DFT results

Tl-doped 4H-SiC (P6₃mc, 3.0×10²¹ cm⁻³, 6.25% of Si sites substituted), periodic array of neutral dopants, site beside 4 C (hexagonal), at the undoped r2SCAN lattice, site symmetry 3m, no spin-orbit coupling by TASK on r2SCAN geometries (remark: not checked against measurements; another form is close in energy, and other methods may prefer it; its carriers are neither clearly free nor bound; the valence band edge is ill-defined) -> calculated mean energy of the majority-spin impurity band in the gap (above the valence band edge) 0.27 eV, calculated bottom of the majority-spin impurity band in the gap (above the valence band edge) -0.37 eV, calculated top of the majority-spin impurity band in the gap (above the valence band edge) 0.65 eV, filling of the majority-spin impurity band in the gap 76 %, share on Tl of the majority-spin impurity band in the gap 20 %, share on Tl's neighbors of the majority-spin impurity band in the gap 53 %
2H-MoSe2 (P63/mmc) with Fe on 4.17% of the Mo sites (6.7×10²⁰ cm⁻³), bulk layered crystal, periodic array of neutral dopants, at the undoped r2SCAN+rVV10 lattice, site symmetry mm2, no spin-orbit coupling by LAK on r2SCAN+rVV10 geometries (remark: not checked against measurements; another form is close in energy, and other methods may prefer it) -> calculated mean energy of the majority-spin impurity band in the gap (above the valence band edge) 0.64 eV, calculated bottom of the majority-spin impurity band in the gap (above the valence band edge) 0.46 eV, calculated top of the majority-spin impurity band in the gap (above the valence band edge) 0.81 eV, filling of the majority-spin impurity band in the gap 0.0 %, share on Fe of the majority-spin impurity band in the gap 26 %, share on Fe's neighbors of the majority-spin impurity band in the gap 36 %
2H-MoTe2 (P63/mmc) with Zr on 4.17% of the Mo sites (5.4×10²⁰ cm⁻³), bulk layered crystal, periodic array of neutral dopants, at the undoped r2SCAN+rVV10 lattice, site symmetry mm2, no spin-orbit coupling by r2SCAN on r2SCAN+rVV10 geometries (remark: not checked against measurements; another form is close in energy, and other methods may prefer it; its carriers are neither clearly free nor bound; the valence band edge is ill-defined) -> calculated mean energy of the majority-spin impurity band in the gap (above the valence band edge) 0.80 eV, calculated bottom of the majority-spin impurity band in the gap (above the valence band edge) 0.63 eV, calculated top of the majority-spin impurity band in the gap (above the valence band edge) 0.90 eV, filling of the majority-spin impurity band in the gap 0.0 %, share on Zr of the majority-spin impurity band in the gap 1 %, share on Zr's neighbors of the majority-spin impurity band in the gap 5 %
cubic BN (F-43m) with C at 3.12% of the B positions and a dopant density of 2.7 × 10²¹ /cm³, periodic array of neutral dopants, at the undoped r2SCAN lattice, site symmetry 3m, no spin-orbit coupling by LAK on r2SCAN geometries (remark: not checked against measurements; the valence band edge is ill-defined) -> calculated mean energy of the majority-spin impurity band in the gap (above the valence band edge) 3.52 eV, calculated bottom of the majority-spin impurity band in the gap (above the valence band edge) 3.22 eV, calculated top of the majority-spin impurity band in the gap (above the valence band edge) 3.64 eV, filling of the majority-spin impurity band in the gap 100 %, share on C of the majority-spin impurity band in the gap 46 %, share on C's neighbors of the majority-spin impurity band in the gap 33 %
β-Ga2O3 (C2/m) with Pb on 1.67% of the Ga sites (6.3×10²⁰ cm⁻³), periodic array of neutral dopants, site beside 6 O, at the undoped r2SCAN lattice, site symmetry m, no spin-orbit coupling by TASK on r2SCAN geometries (remark: not checked against measurements; another form is close in energy, and other methods may prefer it) -> calculated mean energy of the majority-spin impurity band in the gap (above the valence band edge) 2.38 eV, calculated bottom of the majority-spin impurity band in the gap (above the valence band edge) 2.33 eV, calculated top of the majority-spin impurity band in the gap (above the valence band edge) 2.40 eV, filling of the majority-spin impurity band in the gap 100 %, share on Pb of the majority-spin impurity band in the gap 39 %, share on Pb's neighbors of the majority-spin impurity band in the gap 51 %
InAlP$_{2}$ (P-4m2) with a substitutional Sn concentration of 3.4×10²⁰/cm³ (3.12% of Al lattice sites), ordered alloy, periodic array of neutral dopants, at the undoped r2SCAN lattice, no spin-orbit coupling by DFT-r2SCAN (remark: not checked against measurements; its carriers are neither clearly free nor bound) -> calculated mean energy of the majority-spin impurity band in the gap (above the valence band edge) 1.83 eV, calculated bottom of the majority-spin impurity band in the gap (above the valence band edge) 1.60 eV, calculated top of the majority-spin impurity band in the gap (above the valence band edge) 1.90 eV, filling of the majority-spin impurity band in the gap 86 %, share on Sn of the majority-spin impurity band in the gap 29 %, share on Sn's neighbors of the majority-spin impurity band in the gap 45 %
AlSb (F-43m) with Si on 6.25% of the Al sites (1.1×10²¹ cm⁻³), periodic array of neutral dopants, at the undoped r2SCAN+rVV10 lattice, no spin-orbit coupling by HSE06 on r2SCAN geometries (remark: not checked against measurements; its carriers are neither clearly free nor bound) -> calculated mean energy of the majority-spin impurity band in the gap (above the valence band edge) 1.57 eV, calculated bottom of the majority-spin impurity band in the gap (above the valence band edge) 1.14 eV, calculated top of the majority-spin impurity band in the gap (above the valence band edge) 1.72 eV, filling of the majority-spin impurity band in the gap 64 %, share on Si of the majority-spin impurity band in the gap 16 %, share on Si's neighbors of the majority-spin impurity band in the gap 38 %
InP (F-43m) with Pb on 1.56% of the In sites (3.1×10²⁰ cm⁻³), periodic array of neutral dopants, at the undoped r2SCAN+rVV10 lattice, no spin-orbit coupling by LAK on r2SCAN geometries (remark: not checked against measurements) -> calculated mean energy of the majority-spin impurity band in the gap (above the valence band edge) 1.13 eV, calculated bottom of the majority-spin impurity band in the gap (above the valence band edge) 0.89 eV, calculated top of the majority-spin impurity band in the gap (above the valence band edge) 1.18 eV, filling of the majority-spin impurity band in the gap 99 %, share on Pb of the majority-spin impurity band in the gap 28 %, share on Pb's neighbors of the majority-spin impurity band in the gap 50 %